Calculated properties

| Formula | Theory | Elastic shear modulus [GPa] | Elastic modulus (E) [GPa] |
|---|---|---|---|
| perovskite MnVO3 | r2SCAN | 99 | 257 |